crystal	case	theory	remark	atomic s spin population ρ_s in the PAW sphere [electrons]	p component of the local spin magnetization in the PAW sphere [electrons]
low-density a-InGaZnO4 model with ρ = 4.75 g·cm⁻³	O atom (neighbours Ga at 1.84 Å (which has 3 O), Ga at 1.88 Å (4 O), Zn at 2.17 Å (5 O); 2.23 Å from the defect) at an O vacancy with one H 3.6 Å away (charge 0; as H on metal; the missing O was bonded to 1 In, 2 Ga and 1 Zn; the metals nearest to the vacant site are Ga at 1.8 Å, Zn at 2.7 Å, Ga at 3.0 Å, Ga at 3.4 Å and Ga at 3.7 Å)	HSE06 on r2SCAN geometries	a learned potential made the glass; this form is never the stable one in HSE06	0.011	0.082